Hg2Tl6SeS2 (space group C2/m, #12) | r2SCAN+rVV10 | main component Vzz of the EFG tensor at Se 8.29 ×10²¹ V/m² | asymmetry parameter of the electric field gradient at Se 0.69 | main component Vzz of the EFG tensor at S -2.92 ×10²¹ V/m² | asymmetry parameter of the electric field gradient at S 0.42 | abs(CQ) for S 4.91 MHz | highest nuclear quadrupole resonance frequency of sulfur 2.52 MHz
RbAcMnSe3 (space group P21/m) | r2SCAN+rVV10 | main component Vzz of the EFG tensor at Rb 1.85 ×10²¹ V/m² | asymmetry parameter of the electric field gradient at Rb 0.95 | abs(CQ) for Rb 5.98 MHz | highest nuclear quadrupole resonance frequency of rubidium 3.41 MHz | main component Vzz of the EFG tensor at Mn -3.04 ×10²¹ V/m² | asymmetry parameter of the electric field gradient at Mn 0.58
Sr3RhN3 (space group P6_3/m, #176) | r²SCAN | main component Vzz of the EFG tensor at Sr 10.6 ×10²¹ V/m² | asymmetry parameter of the electric field gradient at Sr 0.37 | abs(CQ) for Sr 78.2 MHz | highest nuclear quadrupole resonance frequency of strontium 12.9 MHz | main component Vzz of the EFG tensor at Rh -15.0 ×10²¹ V/m² | asymmetry parameter of the electric field gradient at Rh 0.00
ScCoBC (space group P4/nmm, #129) | r²SCAN | main component Vzz of the EFG tensor at C -2.11 ×10²¹ V/m² | asymmetry parameter of the electric field gradient at C 0.00
Pt3CuSi5 (space group C2/c, #15) | r²SCAN | main component Vzz of the EFG tensor at Cu 1.77 ×10²¹ V/m² | asymmetry parameter of the electric field gradient at Cu 0.23 | abs(CQ) for Cu 9.41 MHz | highest nuclear quadrupole resonance frequency of copper 4.75 MHz
Hf2NiPd (space group C2/m, #12) | r²SCAN | main component Vzz of the EFG tensor at Ni 4.81 ×10²¹ V/m² | asymmetry parameter of the electric field gradient at Ni 0.73 | abs(CQ) for Ni 18.8 MHz | highest nuclear quadrupole resonance frequency of nickel 10.2 MHz | main component Vzz of the EFG tensor at Pd -8.44 ×10²¹ V/m² | asymmetry parameter of the electric field gradient at Pd 0.74
Mo2OCl8 (space group C2/m, #12) | r2SCAN+U+rVV10 | main component Vzz of the EFG tensor at Mo 11.9 ×10²¹ V/m² | asymmetry parameter of the electric field gradient at Mo 0.43 | abs(CQ) for Mo 6.34 MHz | highest nuclear quadrupole resonance frequency of molybdenum 1.84 MHz | main component Vzz of the EFG tensor at O 2.94 ×10²¹ V/m² | asymmetry parameter of the electric field gradient at O 0.09
Ca2ZnAl3 (space group Cm, #8) | r²SCAN | main component Vzz of the EFG tensor at Zn 2.90 ×10²¹ V/m² | asymmetry parameter of the electric field gradient at Zn 0.18 | abs(CQ) for Zn 8.56 MHz | highest nuclear quadrupole resonance frequency of zinc 2.55 MHz
Ce2Zn5Pb (space group Cmcm, #63) | r²SCAN | main component Vzz of the EFG tensor at Pb -20.8 ×10²¹ V/m² | asymmetry parameter of the electric field gradient at Pb 0.26
PaCuPO (space group P4/nmm, #129) | r²SCAN | main component Vzz of the EFG tensor at O 1.01 ×10²¹ V/m² | asymmetry parameter of the electric field gradient at O 0.00 | abs(CQ) for O 0.627 MHz | highest nuclear quadrupole resonance frequency of oxygen 0.188 MHz
C13H7F4N (space group P2_1, #4) | r2SCAN+rVV10 | main component Vzz of the EFG tensor at N -9.30 ×10²¹ V/m² | asymmetry parameter of the electric field gradient at N 0.16 | abs(CQ) for N 4.60 MHz | highest nuclear quadrupole resonance frequency of nitrogen 3.63 MHz
C16H12BrN3S (space group P-1, #2) | r2SCAN+rVV10 | main component Vzz of the EFG tensor at S 20.1 ×10²¹ V/m² | asymmetry parameter of the electric field gradient at S 0.09 | abs(CQ) for S 33.7 MHz | highest nuclear quadrupole resonance frequency of sulfur 16.9 MHz | main component Vzz of the EFG tensor at Br 74.0 ×10²¹ V/m² | asymmetry parameter of the electric field gradient at Br 0.12